Computed values

We ran r²SCAN+rVV10 on the reaction Si-O + HBr → Si-Br + H-O of one molecule with one Si-O bond in non-crystalline Hf2Si2O5N2 (transition state for one representative 1.67 Å bond, attacked Si coordinated to 2 O and 2 N, leaving O coordinated to 2 Si at 129° to that bond) (remark: a learned potential made the glass; other bonds change too; the highest of 2 saddles) and found that its imaginary wavenumber with the rest of the glass held still is 129 cm-1, its distance from the attacked Si to the leaving O is 1.77 Å, its distance from the attacked Si to the molecule's Br is 3.01 Å, its distance from the molecule's Br to the transferred H is 1.58 Å and its distance from the leaving O to the transferred H is 1.34 Å. When an O atom (bonded to 1 In and 2 Zn; 3.14 Å from the defect) at interstitial H (charge +1; as a hydroxyl; nearest metals Ga at 2.5 Å, In at 2.7 Å, Zn at 2.7 Å, Zn at 2.7 Å and Zn at 2.9 Å) in amorphous In-Ga-Zn oxide (In:Ga:Zn = 1:1:2) is calculated with r²SCAN (remark: such values missed their lab check; a learned potential made the glass; the sign means little, as η is near 1), the quadrupole coupling C_Q of ¹⁷O is -4.00 MHz and the field-gradient asymmetry η is 0.92. We ran r²SCAN on an O vacancy with added 2 H near the interface of HfO2/SiO2 on Si(001) (model 2) (in the silicon, 0.0 Å away from interface 1 with SiO2, top (001) face) (remark: one site in one model; a metastable level in HSE06; the same calculation in HSE06 missed its lab check) and found that its transition level above valence band of Si (+2/+1) is 0.21 eV. We ran ωB97M-V/SMD//B3LYP-D4 on the aqueous cleavage of the Ge-N bond of GeF3-NHGe(OH)3 (a cluster model of the oxidised surface of a nitride of Ge) by HCl (3 further explicit waters, etchant at 1 mol/L, its parts already together, associative path) (remark: this method missed its lab check) and found that its electronic energy of the third intermediate relative to the separated reactants (adduct) is -149.0 kJ/mol, its electronic energy of the fourth transition state relative to the separated reactants (H transfer) is -130.4 kJ/mol, its electronic energy of the fourth intermediate relative to the separated reactants (adduct) is -132.8 kJ/mol and its electronic energy of the product complex relative to the separated reactants is -133.1 kJ/mol. We ran r²SCAN on Ar trapped at a vacancy in Pt in Fm-3m (Ar next to 12 Pt) (remark: run without spin, though r2SCAN would give the crystal moments) and found that its vibrational energy ħω of Ar in the fixed host (lowest of three modes) is 29 meV, its vibrational energy ħω of Ar in the fixed host (middle of three modes) is 29 meV and its vibrational energy ħω of Ar in the fixed host (highest of three modes) is 29 meV. When the band of the bend of OH bonded to three Al (the lower in wavenumber of 2 such; one mode per cell) at the reacting site after the step O-SiMe3* + AlMe3 → O-AlMe2* + SiMe4 (earlier: SiMe3(NMe2) binds at O-H and loses NMe2 as HNMe2) on hydroxylated α-Al2O3(0001), with 15.3 bridging OH per nm² (1.4 nm² cell) is calculated with PBEsol (remark: such values missed their lab check in r2SCAN+rVV10; the product may have lower forms; less sure, as it couples to atoms that were held), the harmonic wavenumber is 811 cm-1. We ran r²SCAN+rVV10 on a C atom (in C4H12NSi; bonded to 2 H, N and C; one of 2 alike) of the adsorbed product of the step O-H* + SiH2(NEt2)2 → O-SiH2(NEt2)* + HNEt2 on (OH + H)/Ge(100)-(2×1) (one pair per dimer, all OH on one side of the row) (adsorbed at an areal density of 0.78/nm²) (remark: the product may have lower forms) and found that its shortest bond length C-H is 1.09 Å, its longest bond length C-H is 1.10 Å, its bond length C-N is 1.48 Å, its bond length C-C is 1.52 Å and its height above the adsorbate-free surface's top heavy atom is 2.3 Å. We ran HISS on a Ga vacancy near the interface of HfO2 on GaN(0001) (6.1 Å into the GaN from interface 1, the Ga face, (0001), of GaN against HfO2, at a site bonded to 4 N) (remark: one site in one model; a metastable level in HSE06; the defect moves or rebonds away from this site; a broken-symmetry spin state; the same calculation in HSE06 missed its lab check) and found that its transition level above valence band of GaN (+2/+1) is 0.88 eV.